{"formula": "In3LuO6", "sg": "P-3, #147", "xc": "DFT (r2SCAN)", "formation enthalpy [eV atom⁻¹]": -2.3}